{"formula": "cubic Kr", "sg": "Fm-3m", "case": "+1% biaxial strain in the (111) plane", "xc": "MACE-MPA-0+D3(BJ) (machine-learned potential)", "atomic volume [Å3/atom]": 50}
{"formula": "rhombohedral rubidium rhodium selenide (RbRhSe2)", "sg": "R-3m", "xc": "PET-OMat-S (machine-learned potential)", "GH [GPa]": 26.89, "VRH Young's modulus [GPa]": 68.33, "elastic stiffness coefficient c11 [GPa]": 105.1, "elastic stiffness coefficient c12 [GPa]": 27.99, "elastic stiffness coefficient c13 [GPa]": 30.57, "elastic stiffness coefficient c33 [GPa]": 66.86}
{"formula": "GdOH", "sg": "R-3m", "xc": "DFT (PBEsol)", "atomic volume [Å3/atom]": 13}
{"formula": "orthorhombic strontium lead hafnium oxide (SrPbHf2O6)", "sg": "Pmma", "case": "Pmma order with 67% unlike pairs", "xc": "DFT (PBEsol)", "remark": "doubtful", "strong-absorption onset (α = 10 μm⁻¹) [eV]": 4.099}
{"formula": "NaSr2Ca2B3N6", "sg": "Fmmm", "xc": "DFT (PBEsol)", "S-wave velocity of the polycrystalline material [km/s]": 3.675, "Debye temperature from elastic constants [K]": 505.2}
{"formula": "SnMoS4", "sg": "Cm", "xc": "rev-vdW-DF2", "atomic volume [Å3/atom]": 20}
{"formula": "Co2Pt7", "sg": "Fmmm", "xc": "PET-OMat-S (machine-learned potential)", "lowest zone-centre optic mode frequency (negative when imaginary) [1/cm]": 77.01}
{"formula": "hexagonal chromium gallium carbide (Cr3GaC2)", "sg": "P63/mmc", "xc": "DFT (PBEsol)", "lowest zone-centre optic mode frequency (negative when imaginary) [1/cm]": 66.82}
{"formula": "orthorhombic Ir2Co3Rh intermetallic", "sg": "Pmm2", "xc": "MACE-MPA-0 (machine-learned potential)", "atomic volume [Å3/atom]": 13}
{"formula": "cubic cesium copper iridium chloride (Cs2CuIrCl6)", "sg": "Fm-3m", "xc": "DFT (PBEsol)", "E_f [eV/atom]": -1.1}
{"formula": "tetragonal TaW2Re4 intermetallic", "sg": "I4mm", "xc": "DFT (PBEsol)", "atomic volume [Å3/atom]": 15}
{"formula": "T′-La2CuO4", "sg": "I4/mmm", "case": "+3.6% shear strain between [100] and [001]", "xc": "r2SCAN meta-GGA", "calculated VBM–CBM gap [eV]": 0.0}